Q: What does r2SCAN give for HfZrCu2Ga2 (P-3m1) (remark: doubtful: the cells may differ in a second way, such as a distortion that only some of them made, so their differences needn't come from the stated change)?
A: The relative energy vs. the P-6m2 ordering with 50% heteroatomic pairs is -3.885 meV per atom.